DFT results

1. SrKTlO2 in C2/m: HSE06+D3(BJ) (remark: doubtful: it includes the strain energy of another functional's geometry) ΔH_mix relative to SrTl₂O₂ (R3̄m) and SrK₂O₂ (R3̄m) -160.8 meV atom⁻¹